- CH<sub>3</sub>C(O)NCH adsorbate on Cu(111): rev-vdW-DF2 C–O bond length in the adsorbate 1.25 angstrom